| Crystal | Space group | Case | Theory | Remark | Static dielectric constant | experiment |
|---|---|---|---|---|---|---|
| ordered BaSrTiSe2.5S1.5 | P1, No. 1 | - | PBEsol | - | 15.2 | - |
| sodium lead mercury chloride (Na2PbHgCl6) | R3, No. 146 | uniaxial [1-100] strain of +1.5% | PBEsol | - | 12.6 | - |
| Hf2ZrSeS5 | Cm, No. 8 | - | PBEsol | doubtful | 37.6 | - |
| pyrite-type SiO2 | Pa-3, No. 205 | 6 GPa | PBEsol | - | 14.3 | SiO2 (amorphous, silica glass) at ambient pressure: static permittivity 3.8 (298 K) |